Computed values

Compound; Case; Theory; Remark; Result
otherwise Br-covered Si(001)-2×1; reaction B2H6(g) → BH3* + BH3(g) (dissociative adsorption) at the two atoms of one dimer (bare Si and bare Si), 2.36 nm² cell; r2SCAN+rVV10; "this method missed its lab check on barriers; the saddle covers only part of the step"; "ΔE‡ (from the adsorbed state) 0.18 eV; ΔE‡ measured from the infinitely separated reactants -0.27 eV; overall reaction barrier, maximum energy rise from any state to a subsequent state, including product desorption 0.52 eV"
bare Ru(0001); "reaction iPrOH → OiPr* + H* (by O-H scission; iPrOH = isopropanol), 1.01 nm² cell"; r2SCAN+rVV10; this method missed its lab check on barriers; "barrier height measured from the adsorbed state 0.75 eV; transition-state level, with the zero of energy at the separated reactants -0.34 eV"
a-InGaZnO₄ surface, OH coverage 6.9 nm⁻²; "reaction O-ZrCl3* + H2O → O-ZrCl2(OH)* + HCl (co-reactant's ligand exchange; following O-H* + ZrCl4 → O-ZrCl3* + HCl; the grafted Zr is bonded to one O and one OH of the surface), cell cross-section 1.16 nm² parallel to the surface"; rev-vdW-DF2//r2SCAN+rVV10; "r2SCAN+rVV10 missed its lab check on barriers; a higher saddle may lie on the way; one patch of a glass that a learned potential made; other bonds change too; the reference surface relaxed to a lower form"; "ΔE‡ (from the adsorbed state) 1.05 eV; ΔE‡ measured from the infinitely separated reactants 0.16 eV; reverse reaction barrier relative to the adsorbed product state 0.13 eV; overall reaction barrier, maximum energy rise from any state to a subsequent state, including product desorption 1.27 eV"
a-Si₃N₄ surface bearing 4.3 NH₂ groups and 4.3 NH groups per nm²; reaction N-H* + Ge2H6 → N-GeH3* + GeH4, cell footprint 1.16 nm²; ωB97M-V//r2SCAN+rVV10; "r2SCAN+rVV10 missed its lab check on barriers; its edge-sharing tetrahedra may be unusually reactive; one patch of a glass that a learned potential made; the slab has a lower form"; "barrier height measured from the adsorbed state 1.59 eV; transition-state level, with the zero of energy at the separated reactants 1.03 eV"
clean Ge(001)-(2×1); "reaction C2H4(g) → C2H4* (addition to dangling bonds; one C atom bonds to each site) at the two atoms of one dimer (bare Ge and bare Ge), cell cross-section 2.56 nm² parallel to the surface"; rev-vdW-DF2//r2SCAN+rVV10; r2SCAN+rVV10 missed its lab check on barriers; "ΔE‡ (from the adsorbed state) 0.32 eV; ΔE‡ measured from the infinitely separated reactants -0.26 eV; reverse reaction barrier 0.77 eV"
OH-terminated α-Al₂O₃(0001) with a bridging-OH coverage of 15.3 per nm²; reaction O-H* + SiH2Cl2 → O-SiH2Cl* + HCl (first ligand exchange), cell cross-section 1.37 nm² parallel to the surface; ωB97M-V//r2SCAN+rVV10; r2SCAN+rVV10 missed its lab check on barriers; "ΔE‡ (from the adsorbed state) 0.41 eV; ΔE‡ measured from the infinitely separated reactants -0.14 eV; reverse barrier (from the adsorbed state) 0.24 eV; overall reaction barrier, maximum energy rise from any state to a subsequent state, including product desorption 0.60 eV"
α-cristobalite SiO₂(101) with 4.9 single Si-OH groups per nm²; "reaction O-Zr(NMe2)3* → O-ZrH(NMe2)2* + MeN=CH2 (β-hydride elimination; following O-H* + Zr(NMe2)4 → O-Zr(NMe2)3* + HNMe2; the grafted Zr is bonded to one O and one OH of the surface), cell cross-section 1.63 nm² parallel to the surface"; ωB97M-V//r2SCAN+rVV10; not checked against measurements; "forward reaction barrier, Ea,fwd 1.68 eV; reverse reaction barrier relative to the adsorbed product state 0.43 eV; overall reaction barrier, maximum energy rise from any state to a subsequent state, including product desorption 2.31 eV"
Cu2O(100) with 5.6 bridging OH per nm² (a model of copper's native oxide); "reaction [C6H6N]* + MoCl5 → Cl* + [C6H6N]MoCl4 at a full inhibitor layer of aniline (bound by aniline + OH* → C6H6N* + H2O; 4.2 per nm²), 1.43 nm² cell"; HSE06-D3(BJ)//r2SCAN+rVV10; "not checked against measurements; a surface atom is drawn up, over an unknown barrier; from a constrained structure, not a true saddle; its electronic state is in doubt; the adsorbed precursor is ionized, so this holds only at about one per cell"; barrier height measured from the adsorbed state 2.25 eV